formula; space group; system; theory; remark; shortest Ru–S bond length, q = -1 [Å]; displacement of Ru from the lattice site in charge state -1 [Å]; shortest Ru–S bond length, q = -3 [Å]; displacement of Ru from the lattice site in charge state -3 [Å]
stibnite Sb2S3; Pnma; Ru on the Sb site, 4c Wyckoff site, 5 S neighbors, mean distance 2.70 Å; HSE; this charge state isn't settled; 2.25; 0.30; 2.33; 0.36